RPBE//r2SCAN+rVV10 run on initially clean Ir(111) after adsorption of 11.8 O atoms per nm², reaction 1/2 O2(g) → O(surface), 0.76 nm² surface cell (remark: r2SCAN+rVV10 missed its lab check; a rebuilt layer, which a real surface needn't reach) finished: avg. reaction energy, zero to current coverage = -0.95 eV, mean reaction energy between 7.9 nm⁻² and this coverage = -0.44 eV
r2SCAN on HSE06 geometries run on zinc-blende Si0.5Ge0.5, Zn_Si, an ordered alloy, charge 0, spin 1, about C3v symmetry, nucleus: Si with 4 Ge at 2.37 to 2.41 Å, 2.37 Å from the atom with the most spin, mean of 3 alike (remark: probably depends on the cell's size) finished: spin-up minus spin-down electron count in the atom's Voronoi cell = 0.011 electrons
r2SCAN+rVV10//rev-vdW-DF2 run on solid Ce2(dme)3(hfac)6, molecular solid, space group P21/c, 2 f.u. per primitive cell, ordered approximation to the disordered crystal (remark: the same calculation in rev-vdW-DF2 missed its lab check on differences between like compounds) finished: sublimation energy excluding zero-point and thermal contributions = 287.1 kJ/mol, approximate solid-to-gas enthalpy change at 298 K (static energy change − 2RT) = 282.1 kJ/mol
GGA-PBEsol run on diffusion of the pair of substitutional Ge and a vacancy on Al sites along the Σ5 (310)[001] symmetric tilt grain boundary in CsCl-type IrAl (remark: not checked against measurements) finished: defect formation energy at the boundary minus that of the same defect in bulk IrAl = -0.59 eV
LAK on r2SCAN geometries run on amorphous In-Zn mixed oxide with a molar In-to-Zn ratio of 1:5, O atom (bonded to 2 In and 3 Zn; 3.89 Å from the defect) at interstitial H (charge +1; as a hydroxyl; nearest metals Zn at 2.3 Å, Zn at 2.4 Å, Zn at 2.5 Å, Zn at 2.6 Å and Zn at 3.1 Å) (remark: such values missed their lab check; a learned potential made the glass) finished: ¹⁷O quadrupole coupling C_Q (eQV_zz/h) = -0.98 MHz
RPBE on r2SCAN geometries run on moly disilicide in I4/mmm, dissolved In, chemical potentials bounded by the elemental phases or spontaneous vacancy formation, competing compounds not considered (remark: not checked against measurements; may not be converged with the cell's size; a lower, disordered structure isn't counted; this route is in doubt) finished: Mo-rich equilibrium activation enthalpy of interstitial diffusion, with its most stable site as the zero of energy = 7.40 eV, Si-rich equilibrium activation enthalpy of interstitial diffusion, with its most stable site as the zero of energy = 6.71 eV
ωB97M-V//ωB97X-D3(BJ) run on gas-phase dissociation VCpF⁻ → VCp⁻ + F (remark: not checked against measurements; a ground state's spin is unsure; the ion is at best metastable; a dipole-bound anion wouldn't show in this basis) finished: 0 K dissociation energy = 6.20 eV
RPBE ΔSCF on r2SCAN+rVV10 geometries run on bare Cu(111) slab, N atom (in C2H6N; bonded to 2 C, and to 2 Cu of the surface) of reacted Sn(NMe2)4 (split into C6H18N3Sn (on Cu) and C2H6N (on Cu)), 0.67 nm⁻² coverage (remark: not checked against measurements; other products may be lower) finished: work-function-corrected N 1s binding energy shift (adsorbate-free surface Φ added) from N bonded to 2 C and Sn in tetrakis(dimethylamido)tin(IV) vapour = -1.01 eV
rev-vdW-DF2 run on adsorbate-free Ag(111) surface, ordered monolayer of the thiol C6HF5S (R-SH → RS* + ½ H2, R = pentafluorophenyl), 2.78 × 10¹⁴ molecules/cm², 1 per cell (remark: this kind of calculation missed its lab check; without the metal adatoms that real thiolates bind) finished: film thickness from the topmost atom of the uncoated substrate to the topmost atom of the monolayer, ignoring hydrogen = 6.0 Å
HISS run on rutile titania in P42/mnm, Pd_Ti, μ_tot(q = +2) = 2 μB, μ_tot(q = +1) = 1 μB (remark: the same atoms are lower as another defect; depends on the cell's size; the host itself traps this carrier about as well; this method missed its lab check) finished: transition level ε(+2/+1) measured from the VBM = 0.82 eV, transition level ε(+2/+1) measured down from the CBM = 3.34 eV
LAK on r2SCAN geometries run on amorphous In-Zn mixed oxide with a molar In-to-Zn ratio of 1:1, O atom (bonded to 4 In; 3.98 Å from the defect) at an O vacancy (charge 0; the missing O was bonded to 1 In and 3 Zn; nearest metals In at 1.9 Å, Zn at 2.0 Å, Zn at 2.3 Å, Zn at 2.4 Å and In at 2.9 Å) (remark: such values missed their lab check; a learned potential made the glass; it may ionize in a larger cell) finished: ¹⁷O quadrupole coupling C_Q (eQV_zz/h) = 2.29 MHz
r²SCAN run on amorphous In-Zn mixed oxide with a molar In-to-Zn ratio of 2:1, 9 non-hydroxyl O atoms (those within 4 Å of the defect) at interstitial H (charge +1; as a hydroxyl; nearest metals Zn at 2.4 Å, In at 2.5 Å, In at 2.6 Å, In at 2.7 Å and Zn at 2.8 Å) (remark: not checked against measurements; a learned potential made the glass; without the cell's charged background, about 0.2 eV higher per unit of positive charge) finished: average defect-induced change in the initial-state O 1s binding energy of the same atoms = 0.14 eV
optB88-vdW//rev-vdW-DF2 run on Mo(C6H6)2 adsorbed on the Mo(110) surface (remark: the same calculation in rev-vdW-DF2 missed its lab check on binding energies) finished: free energy of adsorption with harmonic vibrational contributions at 400 °C and 10 Pa = -0.21 eV
r2SCAN on HSE06 geometries run on monoclinic hafnium dioxide, (F_O–Mg_Hf) defect complex, q = 0, S = 1/2, 3-fold coordinated O site with a mean Hf–O distance of 2.08 Å, approximate C1 symmetry (remark: this charge is never the stable one) finished: total spin population on the F atoms = 0.00 electrons, total spin population on the Hf atoms = -0.03 electrons, total spin population on the Mg atoms = 0.00 electrons, total spin population on the O atoms = 1.03 electrons
HSE06 ΔSCF on r2SCAN geometries run on amorphous In-Zn mixed oxide with a molar In-to-Zn ratio of 1:3, Zn atom (neighbours O at 1.96, 2.05 and 2.08 Å; H at 1.75 Å; nearest metal Zn at 2.86 Å; 1.75 Å from the defect) at an O vacancy holding two H (charge 0; as two H on metals; the missing O was bonded to 3 In and 1 Zn; nearest metals In at 1.7 Å, Zn at 2.3 Å, In at 2.4 Å, In at 2.7 Å and In at 3.6 Å) (remark: not checked against measurements; a learned potential made the glass) finished: ΔEB(Zn 2p) with respect to the pristine-film Zn average = 0.21 eV
PBE0-D3(BJ)//ωB97X-D3(BJ) run on gaseous V(NtBu)Cl3, name: (tert-butylimido)trichlorovanadium (remark: not checked against measurements; the ion is at best metastable) finished: ionization energy (adiabatic) = 9.42 eV
r2SCAN+rVV10 run on hydroxylated α-cristobalite SiO2(101) (single silanols, 4.9 OH/nm²), reaction Zn-O-H* + TiCl4 → Zn-O-TiCl3* + HCl (next cycle's ligand exchange; following O-H* + ZnMe2 → O-ZnMe* + CH4 and then O-ZnMe* + H2O → O-Zn(OH)* + CH4; the grafted Zn is bonded to one O and one OH of the surface), 1.63 nm² supercell (remark: other bonds change too; charges from the smooth valence density) finished: Bader charge on the reacting O atom in the transition state = -1.24 e, Bader charge on the reacting H atom in the transition state = 0.65 e, Bader charge on the reacting Ti atom in the transition state = 2.11 e, Bader charge on the reacting Cl atom in the transition state = -0.73 e
optB88-vdW on rev-vdW-DF2 geometries run on bare MgO(100) surface, ordered monolayer of the phosphonic acid C6H7O3P (R-PO(OH)2 → RPO3H* + H*, R = phenyl, H* on a surface anion), 3.79 × 10¹⁴ molecules/cm², 2 per cell (remark: this kind of calculation missed its lab check; such changes were mostly too negative; protons moved, so the layer isn't quite the equation's product; the molecules pull a cation off the surface, and may etch it) finished: WF shift vs. uncoated substrate (flat-band vacuum-level step) = -0.70 eV
HSE06 on r2SCAN geometries run on single interstitial Mo atom in a-Ga2O3, total charge +5, EF halfway between the band edges, sample mean over cells with the metal at each cell's lowest-energy site (remark: not checked against measurements; a learned potential made the glass; charge or spin leaves the guest in some cells; an electronic state is unsure; this method may prefer other sites) finished: dissolution energy with respect to a free Mo atom = -8.75 eV
B3LYP-D4/C-PCM run on second intermediate in the aqueous cleavage of the Si-N bond of Si(CH3)(NH2)2-NHSiH3 (a cluster model of SiCN) by two HF, 3 further explicit waters, etchant at 1 mol/L, its parts already together, associative path; at this point: adduct finished: interatomic distance r(Si-N) for the bond to the departing group = 1.722 Å, silicon–fluorine distance in the new bond = 1.741 Å, angle subtended at the central atom by the added group and the leaving group = 90 deg
rev-vdW-DF2 on r2SCAN+rVV10 geometries run on non-crystalline Sc2O3, reaction Sc-O + HF → Sc-F + H-O of one molecule with one Sc-O bond, lowest among the bonds of this kind examined (remark: the same calculation in r2SCAN+rVV10 missed its lab check on reaction energies; a learned potential made the glass; the search is unsure in glasses with a metal; the attacked bond doesn't fully break) finished: net reaction energy E_rxn (reference: molecule in vacuum and empty glass matrix, negative values favorable) = -1.67 eV
HSE run on N_O in amorphous In-Ga-Zn-O (In:Ga:Zn = 1:2:1), O site, originally CN = 3 with r(O–Ga) = 1.82, 1.87 Å and r(O–In) = 2.08 Å, EC − EF = 0, w.r.t. ½N2 and ½O2 (remark: a learned potential made the glass; not checked against measurements, and a related check on crystals missed; one site in one model; includes a lasting rearrangement of the glass) finished: formation energy in charge state +1 = 5.91 eV
r²SCAN run on amorphous phase of In-Ga-Zn-O with 2:1:2 cation stoichiometry, O atom (bonded to 3 In; 1.49 Å from the defect) at interstitial H (charge -1; as a hydroxyl; nearest metals In at 2.6 Å, In at 2.7 Å, Ga at 2.7 Å, In at 2.8 Å and In at 3.0 Å) (remark: not checked against measurements; a learned potential made the glass; it may ionize in a larger cell; metals trap two of the electrons, and in HSE06 such forms are almost never as stable as charge +1; includes a lasting rearrangement of the glass; without the cell's charged background, about 0.2 eV higher per unit of positive charge; with the core hole its sign may differ) finished: initial-state O 1s core-level binding energy shift relative to the O average in the defect-free film = 0.27 eV, defect-induced initial-state shift in the O 1s binding energy of the same atom = 0.60 eV
r2SCAN+rVV10 run on bilayer of boron phosphide on WSSe (S-W-Se from the bottom) with its upper layer shifted 5/6 of the cell's long diagonal from AbA Ab stacking, sites lettered from the bottom, anions in capitals, strained to a common lattice, AbA Bc is at 1/3 (remark: not checked against measurements) finished: energy vs. the AbA Bc stacking = 40.32 meV per unit cell, interlayer separation measured between the facing planes of atoms = 3.761 Å, dipole potential step (upper vacuum relative to lower vacuum) = 786.6 mV